Calculated properties

Ag1 Lu1 P2 S6 (space group P-31c, no. 163) by HSE06+D3 -> net spin moment 0.00 μ_B/atom
Ag7 Cu1 I8 (space group F-43m, no. 216), element: Ag by r²SCAN+rVV10, harmonic -> lowest zone-centre optical mode frequency calculated with r2SCAN (negative if imaginary) 11 cm^-1, maximum Γ-point phonon frequency ω_max (r²SCAN, no non-analytic term correction) 129 cm^-1, r2SCAN frequency of the softest cell-doubling mode (imaginary shown as negative) 12 cm^-1, largest imaginary phonon frequency (r2SCAN, given as negative, 0 if none) 0 cm^-1, maximum phonon frequency (r2SCAN) 135 cm^-1, average phonon frequency ⟨ω⟩ calculated with r2SCAN 80 cm^-1
As3 S3 Si3 Te1 W2 (space group P-6, no. 174) by r²SCAN+rVV10 -> mean atomic volume 22.1 A^3/atom
CaAg6 (space group I4/mmm) by r2SCAN -> heat of formation -0.13 eV atom⁻¹